DFT results

According to LAK on r²SCAN geometries, an O atom (bonded to 2 Ga and 2 Zn at 1.88 to 2.12 Å) in amorphous Ga-Zn oxide (Ga:Zn = 1:1) (defect-free, quenched sample 6) (remark: such values missed their lab check; a learned potential made the glass) has a ¹⁷O NMR quadrupolar coupling parameter C_Q of 2.86 MHz.
According to HSE06 on r²SCAN geometries, an O atom (bonded to 3 In; 3.19 Å from the defect) at an O vacancy holding one H (charge +1; as H on metal; the missing O was bonded to 2 In and 2 Ga; nearest metals Ga at 1.9 Å, Ga at 2.4 Å, In at 2.4 Å, In at 2.8 Å and In at 3.4 Å) in a-InGaZnO (In:Ga:Zn = 2:3:1) (remark: such values missed their lab check; a learned potential made the glass) has a ¹⁷O NMR quadrupolar coupling parameter C_Q of 6.60 MHz.
At the LAK on r²SCAN geometries level, an O atom (bonded to 1 Ga and 2 Zn; 2.58 Å from the defect) at interstitial H (charge -1; as a hydroxyl; nearest metals Ga at 2.4 Å, Ga at 2.6 Å, Zn at 2.7 Å, Ga at 3.0 Å and Ga at 3.2 Å) in amorphous GaZnO_x (Ga/Zn = 5/1) (remark: such values missed their lab check; a learned potential made the glass; metals trap two of the electrons; includes a lasting rearrangement of the glass) shows a ¹⁷O NMR quadrupolar coupling parameter C_Q of 4.35 MHz.
According to LAK on r²SCAN geometries, an O atom (bonded to 2 Ga and 1 Zn at 1.87 to 1.96 Å) in a-InGaZnO (In:Ga:Zn = 1:4:1) (melt-quench model no. 7, without defects) (remark: such values missed their lab check; a learned potential made the glass) has a ¹⁷O NMR quadrupolar coupling parameter C_Q of 2.69 MHz.
At the HSE06 on r²SCAN geometries level, an O atom (bonded to 2 In and 2 Zn; 2.91 Å from the defect) at interstitial H (charge -1; as a hydroxyl; nearest metals Zn at 2.4 Å, Zn at 2.5 Å, Zn at 2.5 Å, Zn at 2.6 Å and In at 3.0 Å) in amorphous InZnO_x (In/Zn = 2/1) (remark: such values missed their lab check; a learned potential made the glass; it may ionize in a larger cell; metals trap two of the electrons, and in HSE06 such forms are almost never as stable as charge +1) shows a ¹⁷O NMR quadrupolar coupling parameter C_Q of -2.71 MHz.
According to LAK on r²SCAN geometries, an O atom (bonded to 3 Ga; 3.29 Å from the defect) at an O vacancy (charge +2; the missing O was bonded to 3 Ga; nearest metals Ga at 1.9 Å, Ga at 2.2 Å, Ga at 2.8 Å, Ga at 3.0 Å and Ga at 3.3 Å) in amorphous InGaO_x (In/Ga = 1/5) (remark: such values missed their lab check; a learned potential made the glass; includes a lasting rearrangement of the glass) has a ¹⁷O NMR quadrupolar coupling parameter C_Q of 5.43 MHz.
According to LAK on r²SCAN geometries, an O atom (bonded to 2 Ga and 1 Zn; 3.01 Å from the defect) (the higher in coupling of 2 such) at an O vacancy holding one H (charge +1; as H on metal; the missing O was bonded to 2 Ga and 1 Zn; nearest metals Ga at 1.7 Å, Zn at 3.0 Å, Ga at 3.0 Å, Ga at 3.2 Å and Ga at 3.5 Å) in amorphous GaZnO_x (Ga/Zn = 2/1) (remark: such values missed their lab check; a learned potential made the glass; includes a lasting rearrangement of the glass) has a ¹⁷O NMR quadrupolar coupling parameter C_Q of 4.81 MHz.
According to r2SCAN, an O atom (bonded to 2 In and 1 Ga; 3.31 Å from the defect) at interstitial H (charge -1; as a hydroxyl; nearest metals Ga at 2.4 Å, Ga at 2.4 Å, Ga at 2.5 Å, Ga at 2.7 Å and In at 2.9 Å) in amorphous InGaO_x (In/Ga = 1/2) (remark: such values missed their lab check; a learned potential made the glass; metals trap two of the electrons, and in HSE06 such forms are almost never as stable as charge +1; includes a lasting rearrangement of the glass) has a ¹⁷O NMR quadrupolar coupling parameter C_Q of 4.87 MHz and an asymmetry parameter η of the electric field gradient tensor of 0.82.
According to HSE06 on r²SCAN geometries, an O atom (bonded to 3 In; 3.65 Å from the defect) at an O vacancy (charge 0; the missing O was bonded to 2 In and 1 Ga; nearest metals In at 1.7 Å, Ga at 1.9 Å, In at 2.4 Å, In at 3.4 Å and In at 3.4 Å) in amorphous InGaO_x (In/Ga = 2/1) (remark: such values missed their lab check; a learned potential made the glass; it may ionize in a larger cell) has a ¹⁷O NMR quadrupolar coupling parameter C_Q of 5.64 MHz.